{"compound": "GaP₃N₆", "space_group": "Pna2₁", "method": "r2SCAN+rVV10", "V/N [Å^3/atom]": 11.0}
{"compound": "CsAu (caesium auride)", "space_group": "Fm3̄m", "method": "r2SCAN", "magnetic moment [μB per atom]": 0.00}
{"compound": "PdTiO₂", "space_group": "Cmcm", "method": "r2SCAN+U", "V/N [Å^3/atom]": 12.7}
{"compound": "MoSbO₄", "space_group": "P4̄2₁m", "method": "r2SCAN+U", "formation energy per atom [eV per atom]": -1.83}
{"compound": "LaP2O6F", "space_group": "P-1", "method": "r2SCAN+rVV10", "V/N [Å^3/atom]": 13.7}
{"compound": "Al₆Ge", "space_group": "R3̄m", "method": "r2SCAN", "V/N [Å^3/atom]": 16.3}
{"compound": "SrV₂O₄Se₂", "space_group": "P1", "method": "r2SCAN+U", "maximum local magnetic moment [μ_B]": 1.40, "volume magnetization μ0M [T]": 0.00, "lowest energy among non-FM spin configurations, referenced to FM [meV per magnetic atom]": -1}
{"compound": "Mg₇Cd₂Fe₂₁O₃₉N", "space_group": "Cm", "method": "r2SCAN", "ρ_calc [g/cc]": 4.80, "cohesive energy per atom [eV per atom]": 5.08}
{"compound": "Mn₂Ti₃N₅", "space_group": "C2/m", "method": "r2SCAN", "maximum local magnetic moment [μ_B]": 3.64, "volume magnetization μ0M [T]": 0.00, "absolute value of the spin polarization at EF [%]": 0.00, "lowest energy among non-FM spin configurations, referenced to FM [meV per magnetic atom]": -94}
{"compound": "BaSrZrO₄", "space_group": "C2/m", "method": "r2SCAN", "magnetic moment [μB per atom]": 0.00}
{"compound": "NiCr₂GeO₆", "space_group": "R3", "method": "r2SCAN+U", "magnetic moment [μB per atom]": 0.00}
{"compound": "MnZrSe₃", "space_group": "P4/nmm", "method": "r2SCAN+rVV10", "formation energy per atom [eV per atom]": -1.07}